Simulation summary

titanium orthosilicate [Cmmm], (100) facet, 15.7 Å thick layer
functional: DFT-PBEsol
E_vac − E_CBM: 6.65 eV

MgZnO₂ [C2/m], (010) facet, 7.6 Å thick layer
functional: HSE06@PBE
E_vac − E_CBM: 3.78 eV

corundum-type indium(III) oxide [R3̄c], (0001) facet, 9.7 Å thick layer
functional: DFT (LDA)
E_vac − E_CBM: 5.64 eV
expt.: In2O3 (Ia-3): electron affinity = 4.5 eV

PbCdSSe [R3m], (112̄0) facet, 8.0 Å thick layer
functional: DFT-PBEsol
E_vac − E_CBM: 3.43 eV

GaAlO₃ [R3c], (112̄0) facet, 4.9 Å thick layer
functional: DFT-PBE
E_vac − E_CBM: 4.86 eV

BiSc₃Se₂Te₃S, two-dimensional crystal
functional: hybrid DFT (HSE06)
remark: doubtful
E_vac − E_CBM: 4.72 eV

Cd₂PCl [P3m1], (112̄0) facet, 8.6 Å thick layer
functional: DFT-PBE
E_vac − E_CBM: 4.33 eV

CaLaAlO₄ [I4mm], (100) facet, 5.6 Å thick layer
functional: DFT (r2SCAN)
E_vac − E_CBM: 1.56 eV

Ga₂TeSe [P6₃mc], two-dimensional crystal, 3 layers thick
functional: r2SCAN+D3(BJ)
remark: doubtful
E_vac − E_CBM: 3.74 eV

Sc₃Ga₂N₅ [I4/mmm], (110) facet, 6.6 Å thick layer
functional: DFT-PBEsol
E_vac − E_CBM: 3.18 eV

chalcopyrite ZnGeP2 [I-42d], (110) surface, 9.7 Å film
functional: hybrid DFT (HSE06)
E_vac − E_CBM: 4.40 eV
expt.: ZnGeP2 (I-42d): electron affinity = 3.5 eV

wurtzite-derived magnesium germanium nitride, (010) facet, 10.0 Å thick layer
functional: PBE+D3
E_vac − E_CBM: 3.07 eV

WMo₂Re₂S₁₀ [Cm], two-dimensional crystal, 1 layer thick
functional: PBE+D3(BJ)
E_vac − E_CBM: 4.35 eV

Cd₂Zn₃Se₂Te₃ [R3m], (112̄0) facet, 4.4 Å thick layer
functional: DFT-PBE
E_vac − E_CBM: 3.47 eV

diamond cubic tin, (001) facet, slab thickness 11.6 Å, H-passivated
functional: AM05
E_vac − E_CBM: 4.22 eV

ScCuS2 [P3m1], (11-20) surface, 5.6 Å film
functional: hybrid DFT (HSE06)
E_vac − E_CBM: 3.60 eV